Calculated properties

Zn2SiO4 (space group R-3), Au substituting for Zn (site 1 of 2), 1 in 12 / DFT-r2SCAN / lattice constant a: 14.13 Å / lattice constant c: 9.333 Å / mean distance from the doped site to its 4 nearest neighbours: 2.204 Å / change in volume per atom: 1.222 %
PbCd2Hg2Se5 (space group P1) / DFT-PBEsol / lattice constant a: 4.360 Å / lattice constant b: 6.172 Å / lattice constant c: 11.82 Å